Calculated properties

free pair of neutral lithium and niobium atoms, lowest-lying state found, measured from the free-atom dissociation limit by scalar-relativistic PBE0 (remark: not checked against measurements) -> two-body interaction energy at 0.8 Å separation 67.46 eV, two-body interaction energy at 0.9 Å separation 43.30 eV, two-body interaction energy at 1 Å separation 27.82 eV, two-body interaction energy at 1.1 Å separation 17.94 eV, two-body interaction energy at 1.2 Å separation 11.75 eV, two-body interaction energy at 1.3 Å separation 7.929 eV
gas-phase DEA channel MoO2(OH)2 + e⁻ → MoO2(OH)⁻ + OH by CCSD(T)//ωB97X-D3(BJ) (remark: not checked against measurements; some of this molecule's thresholds have a large triples correction) -> thermodynamic threshold energy at 0 K 2.65 eV